Simulation summary

| Crystal | Space group | System | Functional | Remark | Result |
|---|---|---|---|---|---|
| ZrFe6Si6 | P6/mmm | - | DFT-LDA | not the ground state | DOS within ~0.4 eV of E_F 0.943 states/eV per atom; spin polarization ratio near the Fermi energy -42.93 %; largest atomic spin magnetic moment 1.037 μB |
| zirconium tantalum carbide (ZrTa4C5) | I4/m | - | DFT (PBE) | - | DOS within ~0.4 eV of E_F 0.299 states/eV per atom |
| Nb2TiMoS8 | Pm | - | TPSS | - | DOS within ~0.4 eV of E_F 0.566 states/eV per atom |
| TaW3CN3 | P3m1 | - | revPBE+SOC | - | DOS within ~0.4 eV of E_F 0.292 states/eV per atom |
| diamond-cubic Ge | Fd-3m | neutral Ge vacancy, 32-atom cell | GFN1-xTB (tight binding) | - | DOS within ~0.4 eV of E_F 0.294 states/eV per atom |
| PtNiSiGe | P21 | - | PW91 | - | DOS within ~0.4 eV of E_F 0.310 states/eV per atom |
| HfTiGe2Si2 | F222 | - | DFT (PBE) | - | DOS within ~0.4 eV of E_F 0.349 states/eV per atom |
| NiZnAs2Te2 | Pmn2_1 | - | DFT-LDA | - | DOS within ~0.4 eV of E_F 0.260 states/eV per atom |